First-principles data

compound	space group	method	remark	enthalpy of formation [eV atom⁻¹]
Hf3NbO8	#65	PBEsol	doubtful: it includes the strain energy of another functional's geometry	-3.31
Ga4Se3S	P3m1	rSCAN	doubtful: it includes the strain energy of another functional's geometry	-0.70
TiTaNbN3	#25	PBEsol	-	-1.45
Ga3NPAs	P3m1	PET-MAD-S 1.6 (machine-learned potential)	-	-0.26